Formula, Case, Method, Remark, Result
"Ru(0001), with a quarter layer of O in hcp hollows (2×2)", "C atom (in C2H6N; bonded to 3 H and N; C-N 1.46 Å) of the adsorbed product of the step Ti(NMe2)4 → Ti(NMe2)3* + NMe2*, coverage 0.99 per nm²", r2SCAN ΔSCF on r2SCAN+rVV10 geometries, not checked against measurements; the product may have lower forms, "ΔBE(C 1s) relative to C bound to 3 H and N in TDMAT vapor, with the surface's pre-adsorption work function φ added -0.15 eV; initial-state part of the C 1s shift (relative to C bonded to 3 H and N in gaseous Ti(NMe2)4, after adding the adsorbate-free surface's work function) 2.34 eV; final-state (screening) part of the C 1s shift (relative to C bonded to 3 H and N in gaseous Ti(NMe2)4, after adding the adsorbate-free surface's work function) -2.49 eV"
a-In–Ga–Zn–O with cation ratio In:Ga:Zn = 5:1:6, "In atom (with a share of the trapped electrons; neighbours O at 2.10, 2.29 and 2.31 Å; nearest metal In at 3.26 Å; 1.68 Å from the defect) at an O vacancy holding one H (charge -1; as H on metal; the missing O was bonded to 1 In, 1 Ga and 1 Zn; nearest metals In at 1.7 Å, In at 2.0 Å, In at 2.3 Å, Zn at 2.3 Å and Zn at 3.7 Å)", HSE06 ΔSCF on r2SCAN geometries, "not checked against measurements; a learned potential made the glass; the structure isn't a minimum in HSE06; metals trap two of the electrons, and in HSE06 such forms are almost never as stable as charge +1; without the cell's charged background, about 0.2 eV higher per unit of positive charge", indium 3d core-level binding energy minus its mean value in the film without defects -0.33 eV